crystal, space group, system, theory, remark, incompressibility [GPa]
La4PTe2O, P2/m, -, DFT-r2SCAN, -, 71
Nb5Ni2, I4/mmm, -, MACE-MPA-0 (machine-learned potential), -, 179
Cd2HgSSe2, Cmc2_1, -, Stillinger-Weber (force field), -, 57
Mn2IrCo2CuAl2, I222, -, SevenNet-0 (machine-learned potential), -, 151
Sn4Ge2Se3Te3, P2/m, -, PET-MAD-S 1.6 (machine-learned potential), -, 45
Sr2CdZnO2Se2, P3m1, fixed Sr2CdZnO2S2 cell, DFT-r2SCAN, -, 83
Ba2Lu2O5, P4/mmm, at 20 GPa, DFT-r2SCAN, -, 175
FeZnSn2O6, R3, -, PET-OMat-S (machine-learned potential), -, 140
InGa4Al2N7, R3m, -, MACE-MPA-0 (machine-learned potential), -, 161
TlTaO4, P2/c, -, DFT-r2SCAN, -, 156
IrMn, P4/mmm, -, MACE-MPA-0 (machine-learned potential), -, 169
Pb2CoWO6, C2/m, -, CHGNet 0.3.0 (machine-learned potential), -, 119
Ir3CuAl4, I4/mmm, "I4/mmm ordered phase, 50% dissimilar pairs", SevenNet-l3i5 (machine-learned potential), -, 205
La6In2N, Fm-3m, -, PET-OMat-S (machine-learned potential), -, 39
Y2ReRu2, Immm, -, MACE-MPA-0 (machine-learned potential), -, 134
Cr6AgSe8, R-3, -, SevenNet-l3i5 (machine-learned potential), -, 58
Rh3Al4, R-3m, -, SevenNet-l3i5 (machine-learned potential), -, 158
Au2CoGeS4, Pmn2_1, -, PET-OMat-S (machine-learned potential), not the ground state; doubtful: it relaxed to a cell whose proportions differ from the given one's by over 8%, 14
langasite-type Ca3Al3Si2NbO14, -, -, DFT-r2SCAN, -, 113
NaFeHfTe4, Cm, -, SevenNet-0 (machine-learned potential), -, 26
AgTaO3, Pm-3m, on the lattice of KTaO3, DFT-HSE06, -, 206
IrCu3Al3, R3m, -, SevenNet-l3i5 (machine-learned potential), -, 151
CuV2Si2, P4/mbm, -, SevenNet-0 (machine-learned potential), -, 167
RhPd3Cu4, I4/mmm, -, MACE-MPA-0 (machine-learned potential), -, 143